Simulation summary

We ran r²SCAN ΔSCF on r²SCAN+rVV10 geometries on a surface Ga atom (bonded to 5 O and F; 2.9 Å below the adsorbate-free surface's top heavy atom) beside reacted SiMe3Cl (split into C3H9Si (on F) and Cl (on Ga)) on fluorinated β-Ga<sub>2</sub>O<sub>3</sub>(010) (terminal F 2.9 nm⁻², bridging F 8.7 nm⁻²) (coverage 0.73 per nm²) (remark: its lab check passed, but had no case like this; the surface is metastable, as it has a lower form; its calibration, in a metal, may not carry over; other products may be lower) and found that its Ga 2p3/2 core ionization energy (relative to the vacuum level of the surface with no adsorbate, calibrated using one experimental peak) is 1124.61 eV.